DFT results

At the HSE06 on r2SCAN+rVV10 geometries level, Ge-substituted brookite TiO₂ (1 Ge replacing Ti per 16 formula units) (stress-free) (remark: the same calculation in r2SCAN+rVV10 missed its lab check; these methods wrongly put other TiO2 phases below rutile; the brookite cell's phonons weren't tested) shows an energy relative to the rutile phase of -29.0 meV per formula unit. According to DFT (r2SCAN), the Al vacancy on Al-terminated D513 Cu2Al3(0001) (ideal cut) (remark: not checked against measurements; another, rearranged cut of this plane is lower; this ideal face wouldn't be stable in equilibrium) has an effective formation energy (against the bulk, stoichiometric crystal at 300 °C) of 1.50 eV. According to PBEsol on r2SCAN+rVV10 geometries, a free-standing (112) film of 6 cation layers cut from tetragonal (P42/nmc) HfO2 (indexed on a 3.6 × 3.6 × 5.2 Å cell, bare, held to its symmetry) (remark: not checked against measurements; keeps its phase only while its symmetry is held) has a surface energy (mean of both faces) of 1.69 J/m², an energy relative to the bulk monoclinic (P21/c) phase of 774.1 meV per cation and a magnitude of the difference between its faces' vacuum levels of 0.00 eV. According to DFT (r2SCAN), an O atom (bonded to 4 Zn; 3.75 Å from the defect) at an O vacancy holding one H (charge +1; as H on metal; the missing O was bonded to 1 In, 1 Ga and 1 Zn; nearest metals Ga at 2.0 Å, Zn at 2.0 Å, In at 2.2 Å, In at 3.2 Å and In at 3.3 Å) in amorphous multicomponent oxide with In, Ga and Zn cations in a mole ratio of 4:2:3 (remark: not checked against measurements; a learned potential made the glass; includes a lasting rearrangement of the glass; without the cell's charged background, about 0.2 eV higher per unit of positive charge; with the core hole its sign may differ) has an initial-state O 1s binding-energy shift (relative to its element's mean in the defect-free film) of -0.36 eV and an initial-state O 1s binding-energy shift (relative to the same atom without the defect) of 0.01 eV. According to rev-vdW-DF2, Ag6 cluster adsorbed on clean GaAs(110) (lowest form found, unreacted with the surface) (remark: the same calculation in r2SCAN+rVV10 missed its lab check; a larger cell may hold a lower, longer shape; the flat form isn't level) has a binding energy per atom against isolated adatoms (positive if bound) of 0.53 eV, an energy to detach one atom as an isolated adatom of 0.89 eV, an energy per atom relative to the bulk metal of 0.62 eV, a binding energy per atom against free atoms (positive if bound) of 2.14 eV, an energy to split into adsorbed clusters of 4 and 2 atoms of 0.36 eV and an energy to split into adsorbed clusters of 3 and 3 atoms of 0.62 eV. At the HSE06 on r2SCAN geometries level, slip by 1/2[11̄0] on the (110) plane in ZnSe in F4̄3m (remark: not checked against measurements; the true top may lie between two points) shows a unstable stacking fault energy (also relaxed sideways) of 716 mJ/m². According to RPBE//r2SCAN+rVV10, the reaction O(surface) + 1/2 S2(g) → S(surface) + 1/2 O2(g) on initially bare anatase TiO2(101), after replacing 2.6 O per nm² by S (1.16 nm² cell) (remark: not checked against measurements) has a mean reaction energy (from zero up to this coverage) of 1.98 eV. According to r2SCAN+rVV10, polar orthorhombic ZrO₂ containing Ce on 12.5% of the cation sites in a planar arrangement, adjacent cation planes normal to the b axis being filled in turn (stress-free, Zr28Ce4O64 cell, uniform polarization reversal with the polar and spacer layers swapping roles) has a volume per cation site (at the transition state) of 34.83 Å³ and a calculated band gap (at the transition state) of 2.52 eV. According to LAK on r2SCAN geometries, the nearest metal to an H on metal at an O vacancy holding one H (charge +1) in low-density a-InGaZnO₄ (ρ = 5.53 g/cm³) (remark: such values missed their lab check, which had only other elements; a learned potential made the glass; some sites aren't minima in HSE06; some sites include a lasting rearrangement of the glass) has a size of the quadrupole coupling C_Q of ¹¹⁵In (mean over 6 sites where that is In) of 240 MHz, a size of the quadrupole coupling C_Q of ¹¹⁵In (lowest of 6 sites where that is In) of 178 MHz, a size of the quadrupole coupling C_Q of ¹¹⁵In (highest of 6 sites where that is In) of 314 MHz and a scatter (1σ) of the size of the quadrupole coupling C_Q of ¹¹⁵In (over 6 sites where that is In) of 53 MHz. According to LC-ωPBE-D3(BJ)/SMD//B3LYP-D4 with no outer waters and a literature proton hydration energy, the aqueous equilibrium [In(C4H5O6)(H2O)5]²⁺ ⇌ [In(C4H4O6)(H2O)4]⁺ + H2O + H⁺ (ligand, in any protonation state: L-tartrate) (remark: the same calculation in ωB97M-V/SMD missed its lab check; the method's mean absolute error on like measurements is 4.1 log units) has a pKa at 25 °C of -1.6. According to r2SCAN+rVV10, a shorted capacitor of wurtzite Al0.75Sc0.25N (0001) between Ta-ended TaN(111) electrodes (8 cation planes thick, ordered alloy with zigzag chains of the rarer cation, rock-salt TaN strained to fit the film, abrupt single-domain model) (remark: not checked against measurements; an electrode reconstructed) has an out-of-plane zero-field polarization of the structure in the film's middle (counted from the layered hexagonal structure) of 117.6 μC/cm², an electric displacement field in the film's middle of 118.3 μC/cm² and an out-of-plane strain in the film's middle (relative to the bulk at the same in-plane lattice) of 0.0 %. At the HISS level, an O vacancy near the interface of amorphous SiO2 on amorphous InGaZnO4 (model 2) (3.2 Å into the amorphous InGaZnO4 from interface 1, total charge +2, reaction: H in the O vacancy + H on a nearby anion → the vacancy + H2) (remark: one path at one site in one model; may include a change elsewhere in the stack; the products have a lower arrangement; the end differs between HSE06 and r2SCAN; not checked against measurements) shows a reverse barrier of 0.07 eV and a reaction energy (final less initial state) of 1.45 eV. According to optB88-vdW//rev-vdW-DF2, the decomposition of chemisorbed or physisorbed CH₃O to surface-bound HCHO and H on Al/Ni-terminated NiAl(110) (remark: the same calculation in rev-vdW-DF2 missed its lab check) has an activation barrier from the adsorbed reactant of 1.32 eV. At the r2SCAN+rVV10//rev-vdW-DF2 level, the surface reaction BO(ads) → B(ads) + O(ads) on Si-terminated t-WSi₂(112), t = tetragonal (remark: not checked against measurements; an adsorbed atom has sunk below the surface; the surface itself rearranges) shows a reaction energy (each species adsorbed separately) of 0.26 eV. At the hybrid DFT (HSE06) level, an adatom of H on free-standing monolayer WS2 (2H) under 2% biaxial compression (remark: such sites, shapes and spins missed their lab check) shows a height of the H atom above the sheet's outer atomic plane (charge 0) of 1.10 Å, a Bader charge of the H atom (charge 0) of 0.02 e, a net spin moment (charge -1) of 0.0 μB, a distance from the H atom to its nearest neighbour, S (charge -1) of 1.43 Å, a height of the H atom above the sheet's outer atomic plane (charge -1) of 1.14 Å and a Bader charge of the H atom (charge -1) of -0.07 e. At the r2SCAN + T-matrix and Boltzmann transport level, As on B's site in zinc-blende BP in F-43m (neutral) (remark: this method missed its lab check; rough, as its electronic state depends on the k-points) shows a lattice thermal conductivity at 300 K (1e17 defects/cm³) of 466 W/(m K), a lattice thermal conductivity at 300 K (1e18 defects/cm³) of 430 W/(m K), a lattice thermal conductivity at 300 K (1e19 defects/cm³) of 314 W/(m K) and a lattice thermal conductivity at 300 K (1e20 defects/cm³) of 134 W/(m K). At the transition-state theory on CCSD(T)//PBE0-D3(BJ) level, the gas-phase reaction Al(tBu)3 + NH3 → Al(tBu)2(NH2) + isobutane (remark: not checked against measurements; the barrier from the reactants' complex may be much higher) shows a log10 of the rate per molecule in s⁻¹ under 100 Pa of the co-reactant (200 °C) of 0.8, a log10 of the rate per molecule in s⁻¹ under 100 Pa of the co-reactant (300 °C) of 1.1 and a log10 of the rate per molecule in s⁻¹ under 100 Pa of the co-reactant (400 °C) of 1.3. At the rev-vdW-DF2 level, the band of the bend of OH bonded to three Mg (the higher in wavenumber of 2 such; 4 modes per cell) at the reacting site after the step O-H* + HfCl4 → O-HfCl3* + HCl on hydroxylated MgO(111), with 13.1 bridging OH per nm² (0.9 nm² cell) (remark: not checked against measurements; the product may have lower forms) shows an infrared intensity (per cell, field normal to the surface) of 50 km/mol. According to HSE06 on r2SCAN geometries, an O atom (bonded to 2 In and 1 Ga; 2.57 Å from the defect) at an O vacancy (charge +2; the missing O was bonded to 1 In and 2 Ga; nearest metals Ga at 2.3 Å, In at 2.3 Å, Ga at 2.8 Å, Ga at 3.2 Å and Ga at 3.2 Å) in amorphous multicomponent oxide with In, Ga and Zn cations in a mole ratio of 1:3:2 (remark: such values missed their lab check; a learned potential made the glass) has a quadrupole coupling C_Q of ¹⁷O of 6.82 MHz. At the ωB97X-D3(BJ) level, the gas-phase adduct of WOCl₄ with H₂O₂ preceding protonolysis to WO(OOH)Cl₃ and HCl (singlet) shows a H-Cl distance (bond that the reaction forms) of 2.32 Å and a H-Cl Mayer bond order (bond that the reaction forms) of 0.06. According to LAK on r2SCAN geometries, an In atom (neighbours O at 2.03, 2.08, 2.13, 2.19 and 2.29 Å; nearest metal In at 3.03 Å; 4.98 Å from the defect) at an O vacancy holding one H (charge 0; as H on metal; the missing O was bonded to 3 In and 1 Zn; nearest metals Zn at 2.1 Å, In at 2.1 Å, In at 2.2 Å, In at 2.4 Å and In at 3.4 Å) in a-In-Zn-O (cation ratio In:Zn = 5:1) (remark: not checked against measurements; a learned potential made the glass; it may ionize in a larger cell; the isotropic part lacks core polarization; this form is never the stable one in HSE06) has an isotropic ¹¹⁵In hyperfine coupling of 5.7 MHz, a principal ¹¹⁵In hyperfine value (smallest in size) of 1.7 MHz, a principal ¹¹⁵In hyperfine value (middle in size) of 2.1 MHz and a principal ¹¹⁵In hyperfine value (largest in size) of 13.2 MHz. At the scalar-relativistic MP2 level, a single gas-phase pair of neutral Se and Hf atoms (lowest electronic state found, relative to the separate atoms) (remark: not checked against measurements; lacks spin-orbit coupling, which matters here) shows an interaction energy (1.8 Å apart) of 0.056 eV, an interaction energy (2 Å apart) of -4.138 eV and an interaction energy (2.2 Å apart) of -5.415 eV. At the binary-encounter-Bethe (BEB) theory on Hartree-Fock orbitals with an ωB97M-V threshold level, gaseous SnBrI3 (name: bromotriiodotin) (remark: not checked against measurements) shows an electron-impact ionization rate coefficient (Maxwellian electrons, kT = 2 eV) of 8.6e-16 m³/s, an electron-impact ionization rate coefficient (Maxwellian electrons, kT = 3 eV) of 6.9e-15 m³/s, an electron-impact ionization rate coefficient (Maxwellian electrons, kT = 5 eV) of 4.2e-14 m³/s and an electron-impact ionization rate coefficient (Maxwellian electrons, kT = 10 eV) of 1.9e-13 m³/s. According to r2SCAN+rVV10, the Pt(001)/P4mm-BaTiO₃(001)/Pt(001) junction in short circuit (17 cation planes thick, ending in BaO, at -3% biaxial strain, fcc Pt strained to fit the film, single domain, at the interface that the polarization points toward) (remark: not checked against measurements; an interface reacted) has a distance from the film's outermost cations to the electrode's first plane of 3.09 Å, a buckling of the electrode's first plane of 0.03 Å, a Bader charge of the nearer half of the electrode of -2.44 e/nm², a mean Bader charge of the film's outermost O of -1.25 e and a greatest height of the film's O beyond its outermost cations of -0.34 Å.